Calculated properties

B for Si in plane 4 (site 1, with 4 Si as neighbours) at a contact of amorphous Ti0.50Si0.50 on Si, sample 1 by r2SCAN meta-GGA => dopant-induced volume change ΔV -12.5 Å³, residual energy after dopant removal 0.00048 eV, absolute residual volume change after dopant removal 0.0081 Å³
Ga replacing Si in atomic layer 2 of the interface between amorphous Ti₀.₅₀(Si,Ge)0.50 and Si₀.₅Ge₀.₅ (site 3, coordinated to 2 Ge and 2 Si, wide sample 6) by r2SCAN meta-GGA => dopant-induced volume change ΔV 0.0848 Å³, residual energy after dopant removal 0.00050 eV, absolute residual volume change after dopant removal 0.38 Å³
amorphous Ti₀.₅₀(Si,Ge)0.50 contact on Si₀.₅Ge₀.₅ (sample 14) with P next to 1 Ti, 2 Ge and 4 Si atoms at void site 1 of the film by r2SCAN meta-GGA => dopant-induced volume change ΔV 11.6 Å³, residual energy after dopant removal 0.00040 eV, absolute residual volume change after dopant removal 0.10 Å³
wide sample 9 of the a-Ti₀.₅₀(Si,Ge)0.50/Si₀.₅Ge₀.₅ junction with the Se-on-Si defect at film site 15 (coordination shell: 5 Ti + 2 Ge) by r2SCAN meta-GGA (remark: the film changed) => dopant-induced volume change ΔV 4.78 Å³, residual energy after dopant removal -0.18 eV, absolute residual volume change after dopant removal 8.5 Å³
S replacing Si in atomic layer 4 of the interface between amorphous Ti₀.₅₀(Si,Ge)0.50 and Si₀.₅Ge₀.₅ (site 3, coordinated to 2 Ge and 2 Si, wide sample 3) by r2SCAN meta-GGA => dopant-induced volume change ΔV 2.56 Å³, residual energy after dopant removal 0.0011 eV, absolute residual volume change after dopant removal 0.27 Å³
In for Si in plane 2 (site 4, with 4 Si as neighbours) at a contact of amorphous Ti0.33Si0.67 on Si, sample 3 by r2SCAN meta-GGA => dopant-induced volume change ΔV 3.94 Å³, residual energy after dopant removal 0.0013 eV, absolute residual volume change after dopant removal 0.062 Å³
As for Si in plane 3 (site 1, with 4 Si as neighbours) at a contact of amorphous Co0.50Si0.50 on Si, sample 2 by r2SCAN meta-GGA => dopant-induced volume change ΔV 1.94 Å³, residual energy after dopant removal 0.00011 eV, absolute residual volume change after dopant removal 0.31 Å³
P-doped a-Ti₀.₅₀Si₀.₅₀/Si contact sample 7 (dopant on Si site 2, layer 2, coordination: 1 Ti + 4 Si) by r2SCAN meta-GGA => dopant-induced volume change ΔV 3.47 Å³, residual energy after dopant removal 0.014 eV, absolute residual volume change after dopant removal 2.1 Å³
Sb for Si in the film (site 1, with 2 Ti and 4 Si as neighbours) at a contact of amorphous Ti0.50Si0.50 on Si, wide sample 4 by r2SCAN meta-GGA => dopant-induced volume change ΔV 4.45 Å³, residual energy after dopant removal 0.00071 eV, absolute residual volume change after dopant removal 0.052 Å³
Se substituting for Si in plane 1 (site 1, 4 Si neighbors) at the a-Ti₀.₅₀Si₀.₅₀/Si interface, sample 19 by r2SCAN meta-GGA => dopant-induced volume change ΔV 9.05 Å³, residual energy after dopant removal 0.00035 eV, absolute residual volume change after dopant removal 0.25 Å³
S_Si defect at film site 5 of Si/a-Ti₀.₅₀Si₀.₅₀ interface sample 6 (coordination environment: 6 Ti, 2 Si) by r2SCAN meta-GGA => dopant-induced volume change ΔV 0.648 Å³, residual energy after dopant removal 0.0010 eV, absolute residual volume change after dopant removal 0.15 Å³
Ga substituting for Si in plane 3 (site 1, 4 Si neighbors) at the a-Ti₀.₅₀Si₀.₅₀/Si interface, sample 7 by r2SCAN meta-GGA => dopant-induced volume change ΔV 1.32 Å³, residual energy after dopant removal 0.00036 eV, absolute residual volume change after dopant removal 0.011 Å³